Calculated properties

According to r2SCAN meta-GGA, BP (F-43m) with Se on 1.56% of the P sites (6.7×10²⁰ cm⁻³) (periodic array of neutral dopants, at the undoped r2SCAN lattice, site symmetry -43m) (remark: not checked against measurements) has a mean nearest-neighbor distance of Se of 2.076 Å, a displacement of Se from the lattice site of 0.00 Å and a mean nearest-neighbor distance of the replaced atom in the undoped host of 1.964 Å.